[HSE06 hybrid DFT] InCuHfSe3 (space group P21/m): theoretical electronic band gap = 0.94 eV
[r2SCAN meta-GGA] cubic Ti3Sn (space group No. 221), Fe atom occupying a Ti lattice site (FeTi), 1/24 substitution: density of states within about 0.4 eV of the Fermi energy = 0.973 states/eV per atom, spin polarization near the Fermi level = 2.59 %, net spin magnetic moment per cell = 2.157 Bohr magnetons, highest spin moment of any atom = 2.818 Bohr magnetons